With transition-state theory on optB88-vdW//r2SCAN+rVV10, we obtain for the reaction Ru(EtCp)2 → Ru(EtCp)* + EtCp* (Ru(EtCp)2 = bis(ethylcyclopentadienyl)ruthenium) at a full inhibitor layer of hexanethiol (bound by HexSH → C6H13S* + ½ H2; 6.1 per nm²), less one molecule per cell, on Cu(111) (clean surface) (1.48 nm² cell, gas at 10 Pa) (remark: not checked against measurements; from a constrained structure, not a true saddle; the inhibitors move aside, over an unknown barrier; with estimated vibrations) a decadic logarithm of the rate coefficient in s⁻¹ for reaction out of the adsorbed state at 250 °C of -46.3.
With r2SCAN on PBEsol geometries, we obtain for chemical (antisite) disorder in CuAl2 (copper dialuminide) (I4/mcm, #140) (long-range order parameter 0.74, where 1 is ordered and 0 random) a rough proportion of the projected density of states (PDOS) at the Fermi energy due to copper of 55 % and a rough proportion of the projected density of states (PDOS) at the Fermi energy due to aluminum of 45 %.
Calculations on the conversion of aqueous [Cu(H2O)6]²⁺ to [Cu(H2PO2)(H2O)5]⁺ by uptake of H2PO2⁻ and loss of H2O (ligand, in any protonation state: hypophosphite) with PBE0-D3(BJ)/SMD//B3LYP-D4 with 12 explicit outer waters (remark: the same calculation in ωB97M-V/SMD missed its lab check; the method's mean absolute error on like measurements is 2.2 log units) yield a log K for binding at 25 °C of 3.4.
Calculations on rhenium on a lattice site (ReSi) in elemental silicon-I (net spin 1 μB at charge 0 and 0 μB at charge -1) with DD-r2SCAN (remark: such values missed their lab check) yield a structural relaxation energy of the q = 0 state from the atomic positions of the q = -1 state of 0.05 eV, a Huang–Rhys factor for lattice relaxation after the charge-state change -1 → 0, evaluated in charge state 0 of 1.4, an effective mode energy in charge state 0, one-dimensional 0/-1 configuration coordinate of 36 meV, a structural relaxation energy of the q = -1 state from the atomic positions of the q = 0 state of 0.05 eV, a Huang–Rhys factor for lattice relaxation after the charge-state change 0 → -1, evaluated in charge state -1 of 1.4 and an effective mode energy in charge state -1, one-dimensional 0/-1 configuration coordinate of 37 meV.
Calculations on an O atom (bonded to 2 In and 1 Zn; to 2 In and 2 Zn without the defect; 3.75 Å from the defect) at an O vacancy (charge +2; the missing O was bonded to 2 In and 2 Zn; nearest metals Zn at 2.3 Å, In at 2.5 Å, Zn at 3.1 Å, Ga at 3.3 Å and In at 3.3 Å) in low-density amorphous InGaZnO4 (5.24 g/cm³) with LAK on r2SCAN geometries (remark: such values missed their lab check; a learned potential made the glass) yield a ¹⁷O NMR quadrupolar coupling parameter C_Q of 5.08 MHz.
Calculations on an M-phase (P21/c) Hf0.5Zr0.5O2 (111) film with 5 layers of metal ions and vacuum on both sides (Hf and Zr in alternate planes, with 3 NH3 taken up on each face per 49 Å² cell) with r2SCAN+rVV10 (remark: not checked against measurements; sensitive to the arrangement of H; the k-mesh can miss a band edge) yield an IE (higher-E_vac face) of 4.71 eV, an IP (surface with the lower vacuum level) of 4.12 eV, an electron affinity (EA) at the higher-vacuum-level face of 1.22 eV, a depth of the conduction band minimum below the lower of the two surface vacuum levels of 0.62 eV and a theoretical bandgap (counting any surface states) of 3.49 eV.
With harmonic transition-state theory on RPBE//rev-vdW-DF2, we obtain for the step in which adsorbed NH2 and adsorbed O react to give adsorbed NH and adsorbed OH on Mo(111) a log₁₀(k1/s⁻¹), forward step, per site with θ = 1 for each adsorbed reactant, T = 200 °C of 6.1, a log₁₀(k1/s⁻¹), forward step, per site with θ = 1 for each adsorbed reactant, T = 300 °C of 7.3, a log₁₀(k1/s⁻¹), forward step, per site with θ = 1 for each adsorbed reactant, T = 400 °C of 8.1 and a log10 of the reverse reaction rate per site in s⁻¹ at unit coverages and 300 °C of 10.1.
Calculations on the reaction Ta-O + H2O → Ta-OH + H-O of one molecule with one Ta-O bond in Ta2O5 glass (at one 2.06 Å bond picked for a low transition state, with the attacked Ta bonded to 5 O, and the leaving O to 2 Ta at an angle of 139° to the bond) with PBE0-D3(BJ) on r2SCAN+rVV10 geometries (remark: a learned potential made the glass) yield a theoretical Γ-point band gap of the cell before the molecule is introduced of 5.52 eV and a theoretical zone-center band gap of the supercell with the intact molecule next to the reaction site of 5.53 eV.
Calculations on the ligand transfer F* + Si(CH3)3(NMe2) → NMe2* + SiF(CH3)3, which hands NMe2 to a top Zn atom (originally bonded to 4 F and 1 O) on fluorinated w-ZnO(10-10) (11.9 F/nm²) (1.34 nm² cell) with r2SCAN+rVV10 (remark: this method missed its lab check on barriers; a higher saddle may lie on the way; a spin crossing wasn't calculated; the barrier may be largely the molecule's release from another site; the path was followed in a higher electronic state; the surface is metastable, as it has a lower form) yield an activation energy from the adsorbed state of 1.47 eV and an ETS − E_separated reactants of -0.15 eV.
With ωB97M-V//ωB97X-D3(BJ), we obtain for the gas-phase ion-pair formation e⁻ + AlFI2 → AlFI⁺ + I⁻ + e⁻ (remark: not checked against measurements) a thermochemical reaction threshold ΔE(0 K) of 8.15 eV.
Calculations on the gas-phase dissociative electron attachment e⁻ + GeMeBr → GeBr + CH3⁻ with r2SCAN-D4//ωB97X-D3(BJ) (remark: not checked against measurements) yield a thermochemical reaction threshold ΔE(0 K) of 2.61 eV.
Calculations on the gas-phase dissociative ionization e⁻ + (SiMe2O)3 → C6H17O3Si3 (SMILES [CH2][Si]1(C)O[Si](C)(C)O[Si](C)(C)O1) + H⁺ + 2 e⁻ (parent molecule: hexamethylcyclotrisiloxane) with B2GP-PLYP-D3(BJ)//ωB97X-D3(BJ) (remark: not checked against measurements) yield a thermochemical reaction threshold ΔE(0 K) of 17.83 eV.
With PBEsol (partly with r2SCAN force constants) + T-matrix and Boltzmann transport, we obtain for boron replacing silicon (BSi) in beta-trisilicon tetranitride (P63/m, #176) (charge -1, no free-carrier scattering, averaged over directions) (remark: the same calculation in r2SCAN missed its lab check on dopants that give free carriers; the defect's scattering is probably a little low; this method makes the pure crystal's conductivity far too high) a lattice thermal conductivity at 300 K for a defect concentration of 1 × 10¹⁷ cm⁻³ of 163 W/mK, a κL at 300 K with 1 × 10¹⁸ defects/cm³ of 163 W/mK, a 300 K lattice thermal conductivity at a defect density of 1E19 cm-3 of 159 W/mK, a lattice contribution to the thermal conductivity at 300 K with 1 × 10²⁰ defects per cm³ of 137 W/mK and a phononic thermal conductivity at 300 K with 1 × 10²¹ defects per cubic centimetre of 78.6 W/mK.
With PBEsol, we obtain for anatase-phase TiO2 ((100) film at -0.5% biaxial strain, space group Imma, the ideal anatase cell's axes) (remark: the same calculation in r2SCAN+rVV10 missed its lab check; r2SCAN+rVV10 missed a lab check of how strain shifts anatase's soft mode) a soft-mode frequency along the a axis of 215 cm^-1, a soft-mode frequency ωs in the b direction of 237 cm^-1, an ω_soft (E ∥ c) of 331 cm^-1, a soft-mode fraction of the ionic dielectric constant along a of 0.84, a ratio of the soft-mode dielectric strength to the ionic permittivity along b of 0.78 and a soft-mode share of the c-axis lattice permittivity of 1.
With B2GP-PLYP-D3(BJ)//ωB97X-D3(BJ), we obtain for the dipolar dissociation (DD) channel e⁻ + Si2H5Cl → H⁻ + [SiH3SiHCl]⁺ + e⁻ (gas phase) (parent molecule: chlorodisilane) (remark: not checked against measurements) a thermochemical reaction threshold ΔE(0 K) of 10.49 eV.
With r2SCAN with half a core hole, we obtain for an O atom (neighbours Zn at 1.88 Å (which has 4 O), Zn at 1.98 Å (4 O), Zn at 2.05 Å (4 O), In at 2.28 Å (6 O)) in amorphous indium zinc oxide with an atomic In:Zn ratio of 1:3 (defect-free, quenched sample 3, 1 eV broadening, energy scale calibrated to ZnO's measured peak) (remark: such values missed their lab check; a learned potential made the glass) an O K-edge absorption threshold (taken at a cross-section of 0.25 Mb) of 531.57 eV, a center of gravity of the O K-edge absorption from 528 to 548 eV of 538.80 eV, an energy position of peak 1 of 4 in the O K-edge X-ray absorption near-edge structure of 534.6 eV, an O K-edge photoabsorption peak location (no. 2 of 4) of 537.9 eV, an O K-edge XAS peak energy E_peak (3rd of 4) of 543.8 eV and an energy of the 4th of 4 peaks in the oxygen K-edge X-ray absorption spectrum of 546.2 eV.
With optB86b-vdW on r2SCAN geometries, we obtain for solute Ni atoms in HfN (hafnium(III) nitride) (Fm-3m, #225) (rich limits set by the pure elements or spontaneous vacancies, ignoring other compounds) (remark: not checked against measurements) an activation energy for interstitial diffusion at equilibrium under Hf-rich conditions, referenced to the most stable site of 5.44 eV and an activation energy for interstitial diffusion at equilibrium under N-rich conditions, referenced to the most stable site of 5.68 eV.
Calculations on the reaction O-H* + Ru(EtCp)2 → O-Ru(EtCp)* + EtCpH (Ru(EtCp)2 = bis(ethylcyclopentadienyl)ruthenium) at a full inhibitor layer of trimethoxy(propyl)silane (bound by Si(nPr)(OMe)3 + H* → SiC5H13O2* + CH4O; 2.5 per nm²) on non-crystalline HfO2 with 6.7 surface OH groups per square nanometer (1.19 nm² cell, gas at 10 Pa) with transition-state theory on optB88-vdW//r2SCAN+rVV10 (remark: not checked against measurements; from a constrained structure, not a true saddle; one patch of a glass that a learned potential made; the final products' energy is unknown; with estimated vibrations) yield a lg(r_net / s⁻¹) per site, competing pathways excluded, T = 150 °C of -43.6, a lg(r_net / s⁻¹) per site, competing pathways excluded, T = 250 °C of -35.7 and a lg(r_net / s⁻¹) per site, competing pathways excluded, T = 350 °C of -30.2.
With rev-vdW-DF2//r2SCAN+rVV10, we obtain for the reaction AlCl3(NH3)* + 3 H* (on O) → Al vacancy holding 3 H + AlCl3(NH3)(g) at a top Al atom (originally bonded to 3 O) on α-Al2O3 (0001), clean surface (1.37 nm² cell) (remark: not checked against measurements; a state may be metastable) an E_des of the etch product of 2.65 eV.
With HSE06 (partly with r2SCAN force constants) + T-matrix and Boltzmann transport, we obtain for tantalum replacing gallium (TaGa) in ZB gallium monoarsenide (neutral, 2 unpaired electrons) (remark: the same calculation in r2SCAN missed its lab check; leaves out scattering by the defect's spin or reorientation; from a small supercell, whose images affect the defect strongly) a concentration of defects at which the phonon thermal conductivity at 300 K falls by 10% of 8.4e+18 per cm³ and a concentration of defects at which the phonon thermal conductivity at 300 K falls by 50% of 1.6e+20 per cm³.
With LAK on r2SCAN geometries, we obtain for an O atom (bonded to 2 Ga and 1 Zn at 1.81 to 1.94 Å) in amorphous gallium zinc oxide with an atomic Ga:Zn ratio of 1:1 (defect-free, quenched sample 2) (remark: such values missed their lab check; a learned potential made the glass) a ¹⁷O NMR quadrupolar coupling parameter C_Q of 5.39 MHz.
Calculations on the aqueous equilibrium [MoO2(C6H4O2)(OH)(H2O)]⁻ ⇌ [MoO3(C6H4O2)]²⁻ + H2O + H⁺ (ligand, in any protonation state: catecholate) with ωB97M-V/C-PCM//B3LYP-D4 with no outer waters and a literature proton hydration energy (remark: the same calculation in ωB97M-V/SMD missed its lab check) yield a pK_a at 25 °C of 11.2.
Calculations on the gas-phase dissociation TeH(iPr)⁺ → Te(iPr) + H⁺ with ωB97M-V//ωB97X-D3(BJ) (remark: not checked against measurements; a structure keeps a stray imaginary mode) yield a dissociation energy (T = 0 K) of 8.06 eV.
Calculations on atomic F adsorbed on hydroxylated MgO(111), with 13.1 bridging OH per nm² (coverage 1.09 per nm²) with rev-vdW-DF2//r2SCAN+rVV10 (remark: not checked against measurements; a self-trapped state could be lower; the gap nearly closes, so it's sensitive to the cell and method; at best metastable, as a reacted form is lower in r2SCAN+rVV10) yield an E_ads (negative for stable adsorption) of -2.59 eV and an adsorption energy relative to ½ F2 of -1.41 eV.